* the aqueous cleavage of the Si-O bond of SiF3-OAl(OH)2(H2O) (a cluster model of a silicate of Al) by HF, 3 further explicit waters, etchant at 1 mol/L, associative path: r2SCAN-D4/SMD//B3LYP-D4 (remark: this method missed its lab check; the metal has fewer neighbors than in many solids, so may react far more easily than its film; the metal may hold too few waters; forms with a further bridge, which can be much lower, were left out) ΔG‡(25 °C, largest rise from reactants or any earlier minimum) 38.5 kJ mol⁻¹, log10 of the per-bond transition state theory rate in s⁻¹ at 25 °C in 1 M etchant 6.0
* GeH2(GeH3)-GeH3 + F⁻ reaction in water (Ge-Ge cleavage, Ge cluster model), 2 further explicit waters, etchant at 1 mol/L, an alternative to the lowest path found, direct path with no adduct: r2SCAN-D4/SMD//B3LYP-D4 (remark: this method missed its lab check; rough, as a constrained structure stands in for a saddle; ωB97M-V's barriers for Ge and SiGe are far above those from measured etch rates) ΔG‡(25 °C, largest rise from reactants or any earlier minimum) 132.6 kJ mol⁻¹
* wet-etch step in which aqueous H2O2 breaks the In-O bond of the In2O3 cluster model In(OH)2(H2O)-OIn(OH)2(H2O) while keeping its own O-O bond, 3 further explicit waters, etchant at 1 mol/L, a path on which the metal first binds the new group: ωB97M-V/SMD//B3LYP-D4 (remark: this method missed its lab check; the metal has fewer neighbors than in many solids, so may react far more easily than its film; the metal may hold too few waters; ωB97M-V's barriers on metals are below measured ones; forms with a further bridge, which can be much lower, were left out) ΔG‡(25 °C, largest rise from reactants or any earlier minimum) 38.4 kJ mol⁻¹, log10 of the per-bond transition state theory rate in s⁻¹ at 25 °C in 1 M etchant 6.1
* the aqueous cleavage of the Y-O bond of YCl2(H2O)-OY(OH)2(H2O) (a cluster model of Y2O3) by HF, 3 further explicit waters, etchant at 1 mol/L, a path on which the metal first binds the new group: PBE0-D3(BJ)/SMD//B3LYP-D4 (remark: this method missed its lab check; another path, with a much lower barrier, may be taken instead; the metal has fewer neighbors than in many solids, so may react far more easily than its film; the metal may hold too few waters; ωB97M-V's barriers on metals are below measured ones; forms with a further bridge, which can be much lower, were left out) ΔG‡(25 °C, largest rise from reactants or any earlier minimum) 42.4 kJ mol⁻¹, log10 of the per-bond transition state theory rate in s⁻¹ at 25 °C in 1 M etchant 5.4